{"compound": "Si(100)-(2×1), with one H on each dimer atom", "system": "band of the Si-H stretch of SiH bonded to three Si (3 modes per cell) at the reacting site before the step Si-H* + Hf(NEtMe)4 → Si-Hf(NEtMe)3* + HNEtMe, 1.2 nm² cell", "method": "r²SCAN+rVV10", "harmonic vibrational frequency (intensity-weighted average) [cm^-1]": 2156, "ν_anh (Morse estimate) [cm^-1]": 2075, "harmonic vibrational frequency upon H-to-D isotopic substitution [cm^-1]": 1550}